Simulation summary

## Sc3HfN4 (Cmmm), -1% uniaxial strain along [001]
HSE06 results
density of states N(E) averaged over approximately EF ± 0.2 eV: 0.114 states/eV per atom

## Sn4HfS4Se6 (P3m1, #156)
HSE06+D3 results
volume: 25.2 Å3/atom

## Ca2Pt2GaSn3 (Cm, #8), under 1.5 GPa
r2SCAN+SOC results
density of states N(E) averaged over approximately EF ± 0.2 eV: 0.281 states/eV per atom

## VAu (P4/mmm, #123), uniaxial strain ∥ [001]: +3%
rSCAN results
density of states N(E) averaged over approximately EF ± 0.2 eV: 1.105 states/eV per atom
Fermi-surface average of vF: 3.692 10⁵ m/s

## CsInSnF6 (P312, #149)
PBEsol0 results
calculated lowest direct bandgap: 5.672 eV

## RbMgBiCl6 (P312), at 4.5 GPa
r2SCAN0 results
calculated lowest direct bandgap: 5.901 eV
median ħω of optical transitions: 11.18 eV

## Pt2Al3 (P-3m1, #164), ε = +2% along [11-20], all other strain components zero
EV93 results
density of states N(E) averaged over approximately EF ± 0.2 eV: 0.179 states/eV per atom

## TaW2Ti4Nb2 (C2/m, #12)
HSE06 results
remark: doubtful: it includes the strain energy of another functional's geometry
formation enthalpy: 0.05 eV atom⁻¹

## InNbP2O8 (C2/m, #12), under 9 GPa
r2SCAN+rVV10 results
remark: doubtful: it relaxed to a cell whose proportions differ from the given one's by over 8%
calculated band-gap energy: 0.00 eV

## SnHg3Se2Te2 (Cmm2, #35)
PBEsol results
remark: without LO-TO splitting
ω_max(Γ): 169 cm⁻¹

## Rb2AgHoF6 (I4/m)
mBEEF results
largest atomic spin magnetic moment: 3.825 μ_B

## InSbSe2 (P4/mmm, #123)
LDA results
volume: 24.8 Å3/atom